SrPtGa3 intermetallic in Cmcm, (100) facet, film 12.6 angstroms in thickness
functional: DFT (r2SCAN)
remark: doubtful
density of states within about 0.2 eV of the Fermi level: 0.353 states/eV per atom

ordered Sn0.5Si0.25Ge0.25N in Cm
functional: PET-OMat-S (machine-learned potential)
bulk modulus: 111 GPa

Ti2Si3 (titanium silicide) in Fmmm, Si-site As (site 1 of 2), 1/18 substitution
functional: DFT (r2SCAN)
substitution energy: -0.01 eV

RaBiO2I in Cmcm
functional: DFT-PBEsol
theoretical band gap: 2.82 eV

MgY2HfO6 in R3, P substituting for O (site 1 of 2), 1 in 24
functional: rMS-RPBEl
remark: doubtful: it includes the strain energy of another functional's geometry
substitution energy: 7.32 eV

Pt3Cu4 intermetallic in I4/mmm, (100) facet, film 5.5 angstroms in thickness
functional: r2SCAN+SOC
remark: doubtful: it includes the strain energy of another functional's geometry
surface energy: 1.87 J/m2

Sr3Sn2O7 (strontium tin oxide) in Cmcm, Sn-site Au, 1/4 substitution
functional: DFT (LDA)
remark: doubtful
net spin moment of the cell: 0.249 μB
largest spin moment on one atom: 0.100 μB

LaCo2SiP in I4mm, neutral Si vacancy, 25-atom cell
functional: HSE03
net spin moment of the cell: 12.46 μB
largest spin moment on one atom: 1.542 μB

MnFeB3 (manganese iron boride) in Cmcm, (001) facet, film 5.9 angstroms in thickness
functional: DFT (r2SCAN)
density of states within about 0.2 eV of the Fermi level: 0.310 states/eV per atom
spin polarisation near the Fermi level: -33.29 %
largest spin moment on one atom: 2.950 μB

Ti6V2FePt3N3 in C2/m
functional: DFT (r2SCAN)
net magnetic moment: 0.34 μB/atom

Pt5Cu intermetallic in C2/m
functional: vdW-DF3-opt1
remark: doubtful: it includes the strain energy of another functional's geometry
formation energy: -0.06 eV/atom

Ti2ZrCo3 intermetallic in P4/mmm
functional: DFT-PBEsol
theoretical band gap: 0.00 eV

Y5PdTe4, (110) film, about 13 Å thick (on the ordered crystal's own axes)
functional: SG4
work function: 3.27 eV

Mn2FeGe (manganese iron germanide) in F-43m
functional: DFT-PBEsol
remark: doubtful
elastic Debye temperature: 549.8 K

Zr3RuRh2 in P-3m1, (10-10) surface, 15.9 Å film
functional: hybrid DFT (HSE06)
remark: doubtful: it includes the strain energy of another functional's geometry
surface energy: 1.72 J/m2

ordered GaSe0.5S0.5 in R3m, two-dimensional crystal, 1L nanosheet
functional: rev-vdW-DF2
remark: doubtful
ionization energy: 6.35 eV

NaHF2 in Pnnm, (001) facet, film 10.3 angstroms in thickness
functional: BLYP
ionization energy: 8.08 eV

RbHS in P2_1/m, (010) facet, film 15.1 angstroms in thickness
functional: DFT-PBEsol
electron affinity: 1.76 eV

SrMg2Sn4 intermetallic in P-1, neutral Mg vacancy, 28 atoms per supercell, pure elements as reference
functional: r2SCAN+SOC
remark: doubtful: it includes the strain energy of another functional's geometry
formation energy: 0.48 eV

WCuAl in P3112, (0001) surface, 10.6 Å film
functional: BLYP
density of states within about 0.2 eV of the Fermi level: 0.710 states/eV per atom

PtZnC4N4 in P4_2/mcm, C-site Ge, 1/16 substitution
functional: hybrid DFT (HSE06)
theoretical widest gap near the Fermi level: 4.083 eV
theoretical gap between filled and empty levels: 4.083 eV

TaNbNi in Fddd, (010) surface, 4.2 Å film
functional: MVS
work function: 4.07 eV

Rh5Al intermetallic in Cmmm, (100) facet, film 11.3 angstroms in thickness
functional: DFT-PBEsol
surface energy: 2.63 J/m2

ordered WS0.5Se1.5 in P3m1, neutral antisite Se on the S sublattice (site 2 of 2), 48 atoms per supercell, pure elements as reference
functional: rVV10
formation energy: 0.60 eV

TiAuAl intermetallic in F-43m, (110) facet, film 8.5 angstroms in thickness
functional: EV93
work function: 3.59 eV

NaAgCd2In2S6 in Pm
functional: hybrid DFT (HSE06)
theoretical band gap: 1.42 eV

Sr3Ga3N5 in P-1, neutral Sr vacancy (site 3 of 3), 44-atom cell, from the pure elements
functional: TM
remark: doubtful: it includes the strain energy of another functional's geometry
formation energy: 5.02 eV

tetragonal YC2
functional: r2SCAN+rVV10
density of states within about 0.2 eV of the Fermi level: 0.241 states/eV per atom
mean Fermi velocity: 9.712 10⁵ m/s

Y2GeSb in Cmcm
functional: PET-OMAD-S (machine-learned potential)
volume: 25.3 Å³/atom

Mg4IrNiIn2 intermetallic in P-6m2
functional: DFT (LDA)
density of states within about 0.4 eV of the Fermi level: 0.478 states/eV per atom

Ni8Al intermetallic in I4/mmm, (001) facet, film 5.2 angstroms in thickness
functional: HISS
remark: doubtful: the cells may be in different spin or electronic states, so their differences needn't come from the stated change
net magnetic moment: 0.77 μB/atom

lacunar spinel V4GeSe8 in F-43m, (001) facet, film 5.0 angstroms in thickness
functional: DFT (r2SCAN)
remark: doubtful: the result may owe much to the strain of another method's geometry
net magnetic moment: 0.46 μB/atom